Simulation summary

compound & space group & method & result \\
\hline
Bi$_3$O$_4$Br & Pnna & r²SCAN & average Bi Bader charge 1.89 e; average O Bader charge -1.24 e; average Br Bader charge -0.74 e \\
YTaPt$_6$ & P4/mmm & r²SCAN & shear modulus of elasticity 102 GPa; Young's modulus (Y) 266 GPa; Poisson's ratio ν 0.30; crystal density 18.2 g/cm³; bulk modulus (K) 225 GPa; A$_U$ 0.12 \\